Computed values

Compound  Space group  System  Functional  Remark  Result
orthorhombic GaBP2  Pmc21  -  r2SCAN  -  length of lattice vector a 3.474 Å; lattice parameter b 6.175 Å; lattice parameter c 5.822 Å
wolframite-type MgWO4  P2/c  La_W defect, 1 in 8  HSE06  -  length of lattice vector a 4.787 Å; lattice parameter b 5.769 Å; lattice parameter c 4.989 Å; doped-site bond distance d_avg, averaged over the 6 nearest neighbours 2.373 Å; per-atom volume change ΔV/V_0 5.078 %
InGa3Te4  P63mc  Sn substituting for Ga (site 1 of 3), 1 in 18  r²SCAN+D3(BJ)  -  length of lattice vector a 4.143 Å; lattice parameter c 34.43 Å; doped-site bond distance d_avg, averaged over the 4 nearest neighbours 2.898 Å; per-atom volume change ΔV/V_0 0.817 %
hexagonal Ta4SnC2As  P-6m2  -  r2SCAN  -  length of lattice vector a 3.299 Å; lattice parameter c 12.71 Å; crystal density 13.05 g cm⁻³; mean nearest-neighbor separation 2.354 Å; shortest interatomic contact 2.190 Å
cubic Fe3Ge  Pm-3m  Zn_Ge defect, 12.5% Zn  r2SCAN  -  length of lattice vector a 3.655 Å; doped-site bond distance d_avg, averaged over the 12 nearest neighbours 2.579 Å; per-atom volume change ΔV/V_0 -0.916 %
Li2Ba2PSb  P-6m2  -  r2SCAN  -  length of lattice vector a 4.719 Å; lattice parameter c 8.967 Å
trigonal Mg5Pd  P31m  Ni_Pd defect, 1 in 12  r2SCAN  -  length of lattice vector a 5.284 Å; lattice parameter c 4.812 Å; doped-site bond distance d_avg, averaged over the 12 nearest neighbours 2.967 Å; per-atom volume change ΔV/V_0 -0.204 %
rhombohedral SrSnF6  R-3  Ga_Sn defect, 1 in 4  r2SCAN  -  length of lattice vector a 6.071 Å; lattice parameter c 15.10 Å; doped-site bond distance d_avg, averaged over the 6 nearest neighbours 1.885 Å; per-atom volume change ΔV/V_0 -3.286 %
tetragonal WGeSi  P4mm  Ga_Si defect (next to 1 Ge, 4 Si and 5 W), 1 in 16  r2SCAN  -  length of lattice vector a 3.269 Å; lattice parameter c 16.04 Å; doped-site bond distance d_avg, averaged over the 10 nearest neighbours 2.660 Å; per-atom volume change ΔV/V_0 0.321 %
tetragonal Fe2B  I4/mcm  Cd_Fe defect, 1 in 16  r2SCAN  -  length of lattice vector a 5.146 Å; lattice parameter c 4.296 Å; doped-site bond distance d_avg, averaged over the 15 nearest neighbours 2.604 Å; per-atom volume change ΔV/V_0 3.680 %
hexagonal LaIr3Zn2  P6/mmm  -  r2SCAN  -  length of lattice vector a 5.480 Å; lattice parameter c 4.013 Å
hexagonal ordered Ta0.5Nb0.5VN2  P-6m2  O_N defect (next to 3 Ta and 3 V), 1 in 16  r2SCAN  -  length of lattice vector a 2.872 Å; lattice parameter c 10.80 Å; doped-site bond distance d_avg, averaged over the 6 nearest neighbours 2.178 Å; per-atom volume change ΔV/V_0 0.289 %
spinel GeCu2O4  I41/amd  P substituting for Cu, 1 in 8  r2SCAN  -  length of lattice vector a 5.693 Å; lattice parameter c 8.848 Å; doped-site bond distance d_avg, averaged over the 4 nearest neighbours 1.715 Å; per-atom volume change ΔV/V_0 -5.945 %
hexagonal Zr5TaC2N4  P-6m2  -  r2SCAN  -  length of lattice vector a 3.178 Å; lattice parameter c 16.60 Å
tetragonal WRu5Si4  P4/mmm  Pd_Ru defect (8-fold site), 20% Pd  r2SCAN  -  length of lattice vector a 2.883 Å; lattice parameter c 15.78 Å; doped-site bond distance d_avg, averaged over the 8 nearest neighbours 2.639 Å; per-atom volume change ΔV/V_0 2.511 %
WPt6In  P4/mmm  Sn substituting for In, 1 in 4  r2SCAN  -  length of lattice vector a 3.965 Å; lattice parameter c 8.035 Å; doped-site bond distance d_avg, averaged over the 12 nearest neighbours 2.865 Å; per-atom volume change ΔV/V_0 0.159 %
monoclinic In7As2Sb5  C2/m  Si_As defect, 1 in 6  r2SCAN  -  length of lattice vector a 7.182 Å; lattice parameter b 4.166 Å; lattice parameter c 25.03 Å; doped-site bond distance d_avg, averaged over the 6 nearest neighbours 2.818 Å; per-atom volume change ΔV/V_0 -0.206 %
Mn23C6  Fm-3m  Al substituting for Mn (3-fold site), 1 in 23  PBEsol  doubtful  length of lattice vector a 10.27 Å; doped-site bond distance d_avg, averaged over the 3 nearest neighbours 2.126 Å; per-atom volume change ΔV/V_0 0.715 %
tetragonal MgVCo2  P4/mmm  -  r2SCAN  -  length of lattice vector a 2.893 Å; lattice parameter c 6.179 Å
3R-CuGaO2  -  Sb_Ga defect, 14.3% Sb  HSE06  -  length of lattice vector a 3.066 Å; lattice parameter c 17.23 Å; doped-site bond distance d_avg, averaged over the 6 nearest neighbours 2.240 Å; per-atom volume change ΔV/V_0 5.887 %
trigonal Ti6Al2N  P-3m1  Ga_Al defect, 1 in 6  r2SCAN  -  length of lattice vector a 5.773 Å; lattice parameter c 4.692 Å; doped-site bond distance d_avg, averaged over the 12 nearest neighbours 2.877 Å; per-atom volume change ΔV/V_0 -0.390 %
tetragonal Sr3Lu2O5Te  P4/mmm  -  HSE06  -  length of lattice vector a 4.304 Å; lattice parameter c 11.33 Å; crystal density 6.490 g cm⁻³; mean nearest-neighbor separation 2.429 Å; mean nearest-neighbour (NN) distance of strontium for a coordination number of 4 2.737 Å
Hf2TiS2Se4  -  freestanding sheet  r2SCAN  -  length of lattice vector a 3.669 Å; lattice parameter b 19.07 Å; thickness t measured between outermost atomic centres 3.118 Å
Ti7Al  Fm-3m  Ga substituting for Al, 1 in 4  r2SCAN  -  length of lattice vector a 8.157 Å; doped-site bond distance d_avg, averaged over the 12 nearest neighbours 2.876 Å; per-atom volume change ΔV/V_0 -0.298 %